DFT results

Q: What does DFT-PBEsol give for AuCu4In (space group F-43m, No. 216)?
A: The D(E) averaged from about 0.2 eV below to about 0.2 eV above E_F is 0.387 states/eV per atom.

Task: estimate the DFT (LDA) result for FeIrSi8 (space group Cmmm, No. 65).
Answer: D(E) averaged from about 0.2 eV below to about 0.2 eV above E_F 0.301 states/eV per atom

Task: estimate the DFT-r2SCAN result for Sc4PAsBi2 (space group P2/m) (at 1 GPa).
Answer: D(E) averaged from about 0.2 eV below to about 0.2 eV above E_F 0.220 states/eV per atom

Q: What does r2SCAN+SOC give for Ga5LuZn (space group P4/mmm, No. 123)?
A: The D(E) averaged from about 0.2 eV below to about 0.2 eV above E_F is 0.287 states/eV per atom.

Task: estimate the HISS result for GaNi4Y (space group Cmmm, No. 65) (on the lattice of YNi4Si).
Answer: D(E) averaged from about 0.2 eV below to about 0.2 eV above E_F 0.266 states/eV per atom

Task: estimate the DFT-HSE06 result for GaLaPt (space group P6_3/mmc, No. 194).
Answer: D(E) averaged from about 0.2 eV below to about 0.2 eV above E_F 0.641 states/eV per atom

Task: estimate the MS0 result for Al3Ru4Ti (space group P4/mmm, No. 123).
Answer: D(E) averaged from about 0.2 eV below to about 0.2 eV above E_F 0.675 states/eV per atom

Task: estimate the vdW-DF-cx result for Hf2NPd (space group P6_3/mmc, No. 194).
Answer: D(E) averaged from about 0.2 eV below to about 0.2 eV above E_F 0.688 states/eV per atom

Task: estimate the WC result for CaZr2Pt2 (space group I4/mmm).
Answer: D(E) averaged from about 0.2 eV below to about 0.2 eV above E_F 0.523 states/eV per atom

Q: What does SCAN give for RhCuGa2 (space group I-4m2)?
A: The D(E) averaged from about 0.2 eV below to about 0.2 eV above E_F is 0.231 states/eV per atom and the average band velocity magnitude at E_F is 8.195 10⁵ m/s.

Q: What does DFT-PBEsol give for Ga3PSb2 (space group P3m1, No. 156) (at 1 GPa)?
A: The D(E) averaged from about 0.2 eV below to about 0.2 eV above E_F is 0.047 states/eV per atom.

Q: What does DFT-PBEsol give for AlAu (space group Pnma, No. 62)?
A: The D(E) averaged from about 0.2 eV below to about 0.2 eV above E_F is 0.239 states/eV per atom.

Task: estimate the DFT-r2SCAN result for MoNb4 (space group I4/m, No. 87) (+0.5% biaxial strain in the (001) plane).
Answer: D(E) averaged from about 0.2 eV below to about 0.2 eV above E_F 1.103 states/eV per atom, E_strained − E_unstrained 0.500 meV atom⁻¹ and mean in-plane stress σ_∥ (positive = tensile) 1.236 GPa

Q: What does HSE03 give for AlO4W (space group Cmmm, No. 65)?
A: The D(E) averaged from about 0.2 eV below to about 0.2 eV above E_F is 0.066 states/eV per atom.

Q: What does rMS-RPBEl give for Al3Cu2La (space group P6/mmm, No. 191)?
A: The D(E) averaged from about 0.2 eV below to about 0.2 eV above E_F is 0.306 states/eV per atom.

Q: What does DFT-r2SCAN give for CuNbRuTa (space group P2/m, No. 10)?
A: The D(E) averaged from about 0.2 eV below to about 0.2 eV above E_F is 0.690 states/eV per atom, the average band velocity magnitude at E_F is 4.882 10⁵ m/s, the Drude plasma energy ħω_p averaged over directions is 5.864 eV and the mean ρ_0 × λ over crystal directions is 8.378 10⁻¹⁶ Ω m².

Q: What does v2-sregTM give for Ge3Y (space group Cmcm, No. 63) (+1% uniaxial strain along [010])?
A: The D(E) averaged from about 0.2 eV below to about 0.2 eV above E_F is 0.302 states/eV per atom.

Task: estimate the AM05 result for CHfMo3N3 (space group P4mm, No. 99) (on the lattice of Ti3HfCN3).
Answer: D(E) averaged from about 0.2 eV below to about 0.2 eV above E_F 0.547 states/eV per atom

Q: What does DFT-PBEsol give for InGa3As2Bi2 (space group Amm2)?
A: The D(E) averaged from about 0.2 eV below to about 0.2 eV above E_F is 0.088 states/eV per atom, the shear modulus (VRH average) is 23.31 GPa, the VRH Young's modulus is 60.44 GPa, the Poisson's ratio (Voigt–Reuss–Hill average) is 0.296, the longitudinal acoustic velocity (polycrystalline average) is 3.515 km s⁻¹ and the transverse acoustic velocity v_T in polycrystalline form is 1.892 km s⁻¹.

Q: What does DFT-r2SCAN give for V2W2CN (space group I-4m2) (on the lattice of Ti2W2CN)?
A: The D(E) averaged from about 0.2 eV below to about 0.2 eV above E_F is 0.660 states/eV per atom, the Drude plasma energy ħω_p averaged over directions is 3.602 eV, the intraband plasma energy for polarisation parallel to the basal plane is 3.627 eV, the unscreened plasma frequency along c is 3.551 eV, the mean ρ_0 × λ over crystal directions is 12.23 10⁻¹⁶ Ω m² and the in-plane ρ_0 × λ (⊥ c) is 12.75 10⁻¹⁶ Ω m².

Task: estimate the PBEsol+SOC result for PrScSi (space group I4/mmm, No. 139).
Answer: D(E) averaged from about 0.2 eV below to about 0.2 eV above E_F 3.165 states/eV per atom, largest local spin magnetic moment μ_spin 2.072 Bohr magnetons and maximum magnitude of the site-projected orbital moment 1.783 Bohr magnetons

Q: What does HISS give for AuMo2Pt (space group Cmmm, No. 65)?
A: The D(E) averaged from about 0.2 eV below to about 0.2 eV above E_F is 0.635 states/eV per atom and the average band velocity magnitude at E_F is 4.571 10⁵ m/s.

Task: estimate the N12 result for C3Si2Ta (space group P3m1, No. 156) (+2% uniaxial strain along [0001], other dimensions held).
Answer: D(E) averaged from about 0.2 eV below to about 0.2 eV above E_F 0.429 states/eV per atom, E_strained − E_unstrained 6.045 meV atom⁻¹ and uniaxial normal stress (compression negative) 8.581 GPa

Task: estimate the HSE12s result for GaIr2Zr (space group I4/mmm, No. 139).
Answer: D(E) averaged from about 0.2 eV below to about 0.2 eV above E_F 0.189 states/eV per atom and average band velocity magnitude at E_F 10.04 10⁵ m/s